Calculations on holes in Na2Zn2O3 (space group P21/c) with HSE06 with spin–orbit coupling yield a maximum power factor divided by relaxation time at 300 K with a Seebeck coefficient magnitude of at least 100 μV/K of 7.9 ×10¹⁰ W/(m K² s).